Computed values

silver rhenium technetium oxide (Ag₂ReTcO₈) (space group I4̄) by PBE => aggregate shear-wave velocity VS 0.872 km s⁻¹, elastic Debye temperature θD 120.0 K
NiIr3 (space group Pm-3m) by SevenNet-l3i5 (machine-learned potential) => aggregate shear-wave velocity VS 2.394 km s⁻¹, elastic Debye temperature θD 335.2 K
Y2Al5In (space group I4/mmm) by r²SCAN => aggregate shear-wave velocity VS 3.865 km s⁻¹, elastic Debye temperature θD 466.3 K
zinc aluminum gallium selenide (ZnAlGaSe₄) (space group I4̄) by PBEsol => aggregate shear-wave velocity VS 2.315 km s⁻¹, elastic Debye temperature θD 266.8 K